DFT results

Q: What does r2SCAN+rVV10 give for amorphous La31Zr31Y20Ta18 oxide (remark: a learned potential made the glass)?
A: The mass density is 6.21 g/cc.

Task: estimate the r2SCAN+rVV10 result for amorphous aluminum silicon phosphorus oxide (Al0.58Si0.25P0.17O1.795) (remark: a learned potential made the glass).
Answer: mass density 2.651 g/cc, Young's modulus 92.695 GPa, avg. CN of cations 4.243, mean bond distance 1.710 Å and ΔE_f -2.971 eV/atom

Q: What does r2SCAN+rVV10 give for a-Te-As (41 at.% As, balance Te) (remark: a learned potential made the glass)?
A: The mass density is 5.38 g/cc.

Task: estimate the r2SCAN+rVV10 result for a-Zn-Al-O (cation ratio Zn:Al = 79:21) (remark: a learned potential made the glass).
Answer: mass density 4.917 g/cc, Young's modulus 97.477 GPa, avg. CN of cations 4.126, mean bond distance 1.938 Å and ΔE_f -1.947 eV/atom

Task: estimate the r2SCAN+rVV10 result for amorphous silicon boron oxide (Si0.57B0.43O1.785) (remark: a learned potential made the glass; the cells have voids).
Answer: mean Born effective charge of boron 2.20 e, mean Born effective charge of oxygen -1.56 e and mean Born effective charge of silicon 3.22 e

Q: What does r2SCAN+rVV10 give for amorphous tantalum hafnium germanium oxide (Ta0.41Hf0.33Ge0.26O2.205) (remark: a learned potential made the glass)?
A: The mass density is 7.12 g/cc.

Task: estimate the r2SCAN with HSE06's shift result for amorphous zinc gallium tin indium oxide (Zn0.49Ga0.23Sn0.21In0.07O1.36) (remark: a learned potential made the glass).
Answer: refractive index at a wavelength of 633 nm 2.038

Task: estimate the a learned potential result for a-As-Se-Ge-Te (29.2 at.% Se, 20 at.% Ge and 13.8 at.% Te, balance As).
Answer: mass density 4.610 g/cc, total atomic number density 33.493 atoms/nm³ and MCN 2.803

Task: estimate the r2SCAN+rVV10 result for a-IGTO (Ga:In:Sn = 37:32:31) (remark: a learned potential made the glass).
Answer: mean Born effective charge of gallium 2.99 e, mean Born effective charge of indium 3.33 e, mean Born effective charge of oxygen -2.06 e and mean Born effective charge of tin 4.01 e

Task: estimate the r2SCAN+rVV10 result for amorphous In18Ag14Te68 (remark: a learned potential made the glass; this method failed its lab check; its conductivities tend to be low).
Answer: Allen-Feldman thermal conductivity at 600 K 0.147 W/(m·K)

Task: estimate the r2SCAN+rVV10 result for a-Ge-S-As-Se (26 at.% S, 22 at.% As and 21 at.% Se, balance Ge) (remark: a learned potential made the glass).
Answer: harmonic heat capacity at 100 K 0.238 J/(g K), harmonic heat capacity at 150 K 0.298 J/(g K), harmonic heat capacity at 200 K 0.331 J/(g K), harmonic heat capacity at 250 K 0.349 J/(g K), harmonic heat capacity at 300 K 0.361 J/(g K) and harmonic heat capacity at 400 K 0.373 J/(g K)

Task: estimate the r2SCAN+rVV10 result for amorphous titanium lanthanum bismuth lead oxide (Ti0.57La0.28Bi0.09Pb0.06O1.755) (remark: a learned potential made the glass).
Answer: mass density 5.515 g/cc, Young's modulus 85.291 GPa, avg. CN of cations 6.086, mean bond distance 2.207 Å and ΔE_f -3.235 eV/atom

Q: What does r2SCAN+D3 give for a-As-Te-Se (29.6 at.% Te and 17.4 at.% Se, balance As) (remark: a learned potential made the glass)?
A: The formation energy E_f is 0.078 eV/atom.

Task: estimate the r2SCAN+rVV10 result for a-In2ZnO4 (remark: a learned potential made the glass).
Answer: harmonic heat capacity at 100 K 0.182 J/(g K), harmonic heat capacity at 150 K 0.261 J/(g K), harmonic heat capacity at 200 K 0.320 J/(g K), harmonic heat capacity at 250 K 0.361 J/(g K), harmonic heat capacity at 300 K 0.391 J/(g K) and harmonic heat capacity at 400 K 0.427 J/(g K)

Task: estimate the r2SCAN+rVV10 result for amorphous Ta74Bi14Ti12 oxide (remark: a learned potential made the glass; this method failed its lab check; its conductivities tend to be low).
Answer: Allen-Feldman thermal conductivity at 300 K 0.686 W/(m·K) and thermal diffusivity α at 300 K 0.307 mm²/s

Task: estimate the r2SCAN+rVV10 result for amorphous aluminum yttrium silicon oxide (Al0.54Y0.31Si0.15O1.575) (remark: a learned potential made the glass).
Answer: harmonic heat capacity at 500 K 0.761 J/(g K) and harmonic heat capacity at 600 K 0.797 J/(g K)